Simulation summary

Cs2ScInBr6 (space group R-3) / r2SCAN (remark: without LO-TO splitting) / ω_max(Γ): 223 1/cm
chalcopyrite BeGeN₂ / PET-OMat-S (machine-learned potential) / elastic stiffness c44: 183.9 GPa / Poisson's ratio (Hill): 0.207 / polycrystalline longitudinal sound velocity: 8.805 km/s / speed of sound (shear waves, polycrystal): 5.354 km/s / Debye temperature from elastic wave velocities: 833.9 K
Fe₃PdC (space group Pm3̄m) / MS-PBEl / calculated E_g: 0.00 eV
TiSnO₄ (space group Cmmm) / r2SCAN / maximum zone-centre phonon frequency ω_max of the modelled cell: 785.3 1/cm
Ta₂Nb₂Pt (space group Cm), +1.2% uniaxial strain along [010] / r2SCAN+SOC / mean density of states in a window of roughly ±0.2 eV centred on E_F: 0.752 states/eV per atom
CaCu₂Se₂ (space group P3̄m1) / SevenNet-0 (machine-learned potential) / softest optical mode frequency at q = 0 (negative if unstable): 44.05 1/cm
Be₅STe₄ (space group Imm2) / HSE06 / atomic volume: 20.5 Å3/atom
MoIr5Al4 (space group P4/mmm) / HSE12+SOC / calculated E_g: 0.00 eV